DFT results

reaction TaF* → Ta* + F* on N-terminated ε-TaN(10-11) | rev-vdW-DF2 | tantalum-fluorine distance in the activated complex (bond being broken) 2.55 Å | TS imaginary mode frequency with a frozen slab (absolute value) 150 1/cm | net adsorbate charge at the transition state from Bader analysis 0.32 e | zero-point energy contribution to the forward activation barrier -0.02 eV
TaF₅(a) + Si(a) → TaF₄(a) + SiF(a) on TaSi₂(101̄2) (Si-terminated) | rev-vdW-DF2 | tantalum-fluorine distance in the activated complex (bond being broken) 2.02 Å | F-Si bond length in the transition state (forming bond) 2.15 Å | TS imaginary mode frequency with a frozen slab (absolute value) 105 1/cm | net adsorbate charge at the transition state from Bader analysis -0.50 e | zero-point energy contribution to the forward activation barrier -0.02 eV
Langmuir–Hinshelwood step Al(CH₃CH(CH₂)CH₃)2* + TaF₅* → Al(CH₃CH(CH₂)CH₃)2F* + TaF₄* on the Al-terminated Al₃Ta(110) slab | rev-vdW-DF2 | tantalum-fluorine distance in the activated complex (bond being broken) 2.56 Å | Al-F bond length in the transition state (forming bond) 2.46 Å | TS imaginary mode frequency with a frozen slab (absolute value) 146 1/cm | net adsorbate charge at the transition state from Bader analysis -2.53 e | zero-point energy contribution to the forward activation barrier -0.02 eV